Calculated properties

crystal	symmetry	system	method	result	experiment
InAgBr2	R3m	at 1 GPa	DFT (PBEsol)	unit-cell edge length a 4.191 angstrom; c 26.04 angstrom; theoretical density 4.809 g/cm3; mean distance to the closest neighbouring atom 2.720 angstrom; minimum first-shell coordination distance d_min of Ag 2.622 angstrom; first-shell Ag bond distance (max.) 2.623 angstrom	-
33R-SiC	R3m	-	DFT (PBEsol)	unit-cell edge length a 3.080 angstrom; c 83.14 angstrom; theoretical density 3.216 g/cm3; mean distance to the closest neighbouring atom 1.886 angstrom; d_min(Si–any atom) 1.885 angstrom	a = 3.073, c = 82.94 Å (33R, hexagonal axes); SiC (6H, P63mc): density = 3.21 g/cm³